Simulation summary

Crystal  System  Theory  Remark  Minimum nonbonded P(ads)···Cl(surf) distance [Å]  Largest change in phosphorus-hydrogen bond length on adsorption [Å]
PH3 adsorbed on the chlorine-terminated Si0.5Ge0.5(100) surface with a (2×1) dimer reconstruction and a single Cl on each dimer atom  molecular adsorption, coverage 0.82 nm⁻²  r2SCAN+rVV10  one random arrangement of the alloy  3.55  -0.001